{"formula": "gas-phase dissociative ionization e⁻ + LaCl2(SMe) → LaCl(SMe)⁺ + Cl + 2 e⁻", "xc": "r2SCAN-D4//ωB97X-D3(BJ)", "remark": "not checked against measurements", "thermochemical reaction threshold ΔE(0 K) [eV]": 10.82}
{"formula": "fluorinated α-Al2O3(1-102), with 8.2 terminal F and 8.2 bridging F per nm²", "case": "etch step *AlF3 + HF(g) → *AlF3-F + H (on 1 O) (HF splitting its H-F bond), A_cell = 1.22 nm²", "xc": "r2SCAN+rVV10", "remark": "the saddle covers only a later part of the step; the surface is metastable, as it has a lower form", "outward dipole moment of the cell at the TS relative to the unreacted surface [e Å]": 0.52}
{"formula": "gaseous AlH(vinyl)", "case": "name: hydrido(vinyl)aluminium", "xc": "ωB97X-D3(BJ)", "Al Hirshfeld charge [e]": 0.35, "q_Hirshfeld(terminal H on central Al) [e]": -0.16, "sum of Hirshfeld atomic charges over the vinyl group [e]": -0.19, "net Hirshfeld spin population at the Al site": 0.81, "Hirshfeld atomic spin population of the lone hydrogen atom on the central aluminum": 0.09, "Hirshfeld spin population of the vinyl group": 0.10}
{"formula": "CuAu-ordered GaAlAs2", "case": "Cu_i defect, chemically ordered alloy", "xc": "DD-RSH-CAM", "remark": "a lower state may be missing; a less sure level; may be too deep; less sure for a partly filled d or f shell; this method missed its lab check", "donor level (+/0) above Ev [eV]": 1.77, "donor level (+/0) below Ec [eV]": 0.26}